| formula | space group | functional | real part of the dielectric function at 633 nm | imaginary part of the dielectric function at 633 nm |
|---|---|---|---|---|
| monoclinic VNbGe4 | No. 12 | DFT-r2SCAN | 10 | 24 |